Computed values

Crystal, Symmetry, Case, Theory, Remark, Si-29 contact hyperfine constant [MHz], Axial spin-dipolar term b of the ²⁹Si A-tensor (A∥ = a_iso + 2b) [MHz]
4H-silicon carbide, -, "silicon-site vanadium complexed with an interstitial fluorine atom, 4H polytype, charge -2, spin 1, on the hexagonal site of Si, about Cs symmetry, nucleus: Si with 4 C at 1.81 to 1.91 Å, 3.1 Å from the atom with the most spin, mean of 2 alike", DD-PBE0 on HSE06 geometries, the isotropic part lacks core polarization, -10.7, -0.67
diamond cubic silicon, -, "zinc-chromium pair (Zn_Si–Cr_i), charge -1, spin 5/2, about C3v symmetry, nucleus: Si with 4 Si at 2.36 Å, 4.53 Å from the atom with the most spin, mean of 3 alike", DD-PBE0 on HSE06 geometries, the isotropic part lacks core polarization, -4.53, -0.14
alpha-quartz silica, P3_221, "boron-lithium pair (B_Si–Li_i), charge +1, spin 1/2, about C1 symmetry, nucleus: Si with 4 O at 1.60 to 1.63 Å, 3.45 Å from the atom with the most spin", DD-PBE0 on HSE06 geometries, the isotropic part lacks core polarization, 1.95, -0.42
ZrSiO4, I41/amd, "F on O's site next to a vacancy of O, charge -2, spin 1/2, about Cs symmetry, nucleus: Si with 4 O at 1.63 to 1.67 Å, 2.8 Å from the atom with the most spin", DD-PBE0 on HSE06 geometries, the isotropic part lacks core polarization, 3.86, 0.59
HfSiO4 (hafnium silicate), I4_1/amd, "fluorine-fluorine pair (F_O–F_O), charge +1, spin 1/2, about C2 symmetry, nucleus: Si with 2 O at 1.63 Å and 2 F at 1.79 Å, with the most spin", r2SCAN on HSE06 geometries, this charge is never the stable one; the isotropic part lacks core polarization, -1367, -52.5
beta-Si3N4, P63/m, "B on Si's site next to Hf on Si's site, charge 0, spin 1/2, about Cs symmetry, nucleus: Si with 4 N at 1.73 to 1.76 Å, 3.2 Å from the atom with the most spin, mean of 2 alike", r2SCAN on HSE06 geometries, the isotropic part lacks core polarization, 5.61, -0.60